{"formula": "monoclinic hafnia", "case": "complex of substitutional yttrium on the hafnium site and substitutional magnesium on the hafnium site, charge -1, atom: Y with 7 O at 2.17 to 2.85 Å, part of the defect", "xc": "r2SCAN ΔSCF", "remark": "such values missed their lab check, which had only other elements", "Y 3d core-level binding energy shift relative to substitutional Y on the Hf site in charge state -1 [eV]": 0.33, "Y 3d BE shift due to initial-state effects, relative to the Y-on-Hf defect at q = -1 [eV]": 0.36, "final-state component of the Y 3d CLS (vs. Y_Hf with q = -1) [eV]": -0.03}
{"formula": "HZO", "sg": "Pc, #7", "case": "complex of hydrogen in an interstitial position and substitutional yttrium on the hafnium site, polar orthorhombic phase, Hf and Zr in alternate (001) planes, charge -2, atom: Y with 7 O at 2.23 to 2.43 Å and 1 H at 2.38 Å, part of the defect", "xc": "r2SCAN ΔSCF", "remark": "such values missed their lab check, which had only other elements", "Y 3d core-level binding energy shift relative to substitutional Y on the Hf site in charge state -1 [eV]": 0.11, "Y 3d BE shift due to initial-state effects, relative to the Y-on-Hf defect at q = -1 [eV]": 0.20, "final-state component of the Y 3d CLS (vs. Y_Hf with q = -1) [eV]": -0.09}
{"formula": "cubic yttria", "sg": "Ia-3, #206", "case": "substitutional zirconium on the yttrium site, charge -1, on the Y site with 6 O at 2.25 to 2.33 Å, atom: Y with 6 O at 2.24 to 2.45 Å, 3.5 Å from the defect", "xc": "r2SCAN ΔSCF", "remark": "such values missed their lab check, which had only other elements", "Y 3d binding energy shift with respect to the corresponding site in the pristine bulk [eV]": -1.00, "ΔEB(Y 3d) relative to the perfect-crystal Y site average [eV]": -1.03, "Y 3d BE shift due to initial-state effects, relative to the same lattice site in the pristine bulk [eV]": -0.44, "ΔEB(Y 3d) due to final-state effects (vs. the same site in the pristine host) [eV]": -0.56}
{"formula": "alpha-aluminum oxide", "sg": "R-3c, #167", "case": "complex of substitutional yttrium on the aluminum site and substitutional yttrium on the aluminum site, charge 0, atom: Y with 9 O at 2.05 to 3.06 Å, part of the defect", "xc": "PBEsol ΔSCF on r2SCAN geometries", "remark": "such values missed their lab check, which had only other elements", "Y 3d core-level binding energy shift relative to substitutional Y on the Al site in charge state 0 [eV]": 0.04}
{"formula": "ZrSiO4", "sg": "I41/amd", "case": "F on O's site next to Y on Zr's site, charge 0, atom: Y with 7 O at 2.16 to 2.40 Å and 1 F at 2.33 Å, part of the defect", "xc": "HSE06 ΔSCF on r2SCAN geometries", "remark": "such values missed their lab check, which had only other elements", "Y 3d core-level binding energy shift relative to substitutional Y on the Zr site in charge state -1 [eV]": 0.60}